Computed values

DFT-r2SCAN gives Ra3FeO5 [I422, #97] an energy to give off O2 of 5.53 eV per molecule and a mass that the first step gives off as O2 of 1.0 %.
DFT-r2SCAN gives TlRa2TaO6 [Fm-3m, #225] an energy to give off O2 of 3.21 eV per molecule and a mass that the first step gives off as O2 of 1.7 %.
DFT-r2SCAN predicts that LiBa2PuO6 [Fm-3m, #225] has an energy to give off O2 of 3.92 eV per molecule and a mass that the first step gives off as O2 of 1.3 %.
DFT-r2SCAN gives AgLaO2 [R-3m] (species: O2) an energy to give off O2 of 1.44 eV per molecule and a mass that the first step gives off as O2 of 2.9 %.
DFT-r2SCAN gives Ba2BiScO6 [Fm-3m, #225] an energy to give off O2 of 3.73 eV per molecule and a mass that the first step gives off as O2 of 2.6 %.
DFT-r2SCAN predicts that monoclinic silver(I,III) oxide has an energy to give off O2 of 0.36 eV per molecule and a mass that the first step gives off as O2 of 6.5 %.
DFT-r2SCAN gives Ra2AgO3 [P42/mmc, #131] (remark: the crystal is unstable) an energy to give off O2 of 2.16 eV per molecule.